Calculated properties

Mo₂As₂P (space group Cm) was studied in HSE06, where its calculated band gap equals 0.00 eV.
Within PBEsol, GaNi₂Y (space group P6₃/mmc) ((0001) plane strained biaxially by -4.5%, remaining dimensions unchanged) is found to have a calculated band gap of 0.00 eV.
Within HSE06, pyrite-type TiO2 (space group Pa-3) is found to have a calculated band gap of 2.88 eV. When TiO2 (anatase, I41/amd) is measured, the band gap is 3.15 eV.
Ni₂GeS₄ (space group Fd3̄m) (ε_biax = -3% in the (001) plane) was studied in PBEsol, where its calculated band gap equals 0.00 eV.
Within HSE06, Ag₃AsSSe₃ (space group Cm) is found to have a calculated band gap of 0.83 eV.
Within PBEsol+DMFT, InCuRbF₆ (space group P3̄1c) is found to have a calculated band gap of 6.35 eV.
C₄H₈N₂O₂Se (space group P1̄) was studied in HSE06+D3, where its calculated band gap equals 3.40 eV.
Within DD-r2SCANH, CdSnO3 (space group R-3c) (+2% biaxial strain in the (0001) plane, other dimensions held) is found to have a calculated band gap of 2.54 eV. Experiment gives unstrained CdSnO3 (perovskite) a band gap of 3.0 eV.
AuSn (space group R3̄m) was studied in HSE06 (remark: doubtful: it relaxed to a cell whose proportions differ from the given one's by over 8%), where its calculated band gap equals 0.00 eV. Measurements on AuSn (B8_1, P63/mmc) find a band gap of 0 eV (a metal, no gap).
Within RS-DDH, TlNiAlF6 (space group P312) (+1.2% biaxial strain in the (0001) plane) (remark: doubtful: the k-points may have missed a band edge, or a crossing of bands) is found to have a calculated band gap of 8.23 eV.
Within HSE06, NbBiSr₂O₆ (space group C2/m) is found to have a calculated band gap of 2.95 eV.
ordered In₀.₂₅Al₀.₇₅As₀.₇₅P₀.₂₅ (space group Amm2) (shear strain of +3% between the [100] and [001] directions) was studied in PBEsol, where its calculated band gap equals 0.93 eV.